formula, space group, case, functional, remark, substitutional energy [eV]
ordered InAs0.5Sb0.5, No. 99, "Ge substituting for As (site 1 of 4), 1 of 8 replaced", PET-MAD-S 1.6 (machine-learned potential), -, 0.5
LiMg2, P-3m1, "Pb substituting for Mg (next to 12 Mg), 1 in 16", DFT (PBE), doubtful, -0.3
In3GaTeSe3, No. 156, "S substituting for Se (site 3 of 3), 1 of 12 replaced", DFT-LDA, doubtful: it includes the strain energy of another functional's geometry, -0.2
WMoSe3Te, No. 156, "In substituting for W, 1 of 4 replaced", r2SCAN+rVV10, doubtful: it includes the strain energy of another functional's geometry, 3.5
Y2CO, No. 166, "N substituting for O, 1 of 7 replaced", DFT-LDA, doubtful: it includes the strain energy of another functional's geometry, 3.5
WTaTe4, No. 187, "Bi substituting for Ta, 1 of 4 replaced", DFT-LDA, doubtful: it includes the strain energy of another functional's geometry, 2.6
Ti3CN2, No. 164, "Hf substituting for Ti (next to 6 N), 1 of 12 replaced", PET-MAD-S 1.6 (machine-learned potential), -, 0.1
Ta6AuAg, Pm-3, "Cd substituting for Ag, 1 in 4", SevenNet-l3i5 (machine-learned potential), -, -0.2
ordered Ga0.25Al0.75N, No. 111, "Pb substituting for Ga, -3% (001) epitaxial strain, dopant fraction 1/4", PET-OMat-S (machine-learned potential), -, 4.5
ordered W0.5Mo0.5S2, No. 164, "vanadium substituting for Mo, 1 of 8 replaced", PET-OMat-S+D3(BJ) (machine-learned potential), -, -0.1
AgAl, No. 10, "Pd substituting for Ag (next to 10 Ag and 2 Al), 1 of 16 replaced", DFT (PBEsol), doubtful: it includes the strain energy of another functional's geometry, -0.7
ordered Hf0.2Ti0.8N, No. 166, "Pb substituting for Hf, 1 of 4 replaced", DFT (PBE), -, 7.8